Calculated properties

According to MS2, SrAlGeH in P3m1 ((10-10) biaxial strain, ε = +1%) has a V/N of 19.7 Å3/atom.

At the AK13 level, Sn3O4 in P21/c (+1.5% uniaxial strain along [001]) shows an orientationally averaged effective hole mass (harmonic average) of 2.280 mₑ.